Simulation summary

1. H/Si(100)-(2×1) at 1 ML coverage (one H on each dimerized Si), band of the rock of CH2 bonded to C and N (mixed with the rock of CH3 bonded to C; 3 modes per cell) at the reacting site after the step Si-H* + Hf(NEtMe)4 → Si-Hf(NEtMe)3* + HNEtMe, cell covering 1.2 square nanometres: PBEsol (remark: not checked against measurements; the product may have lower forms) per-cell infrared absorption intensity for light polarized normal to the surface 0.1 km/mol
2. amorphous SiO₂ with a surface OH density of 4.1 nm⁻², band of the twist of CH2 bonded to C and N (2 modes per cell) at the reacting site after the step O-H* + O-Hf(NEtMe)3* → (O)2Hf(NEtMe)2* + HNEtMe (earlier: Hf(NEtMe)4 binds at O-H and loses NEtMe as HNEtMe), cell covering 1.5 square nanometres: rev-vdW-DF2 (remark: not checked against measurements; one small patch, and a learned potential made the glass; the product may have lower forms) per-cell infrared absorption intensity for light polarized normal to the surface 5.6 km/mol